Simulation summary

## orthorhombic HfTa$_2$Co$_4$Ge$_2$Si$_2$ in #71
r²SCAN+rVV10 results
remark: doubtful: it includes the strain energy of another functional's geometry
Ta$_3$Co$_4$Ge$_2$Si$_2$–Hf$_3$Co$_4$Ge$_2$Si$_2$ mixing energy (Immm endmembers as reference): -23.51 meV atom⁻¹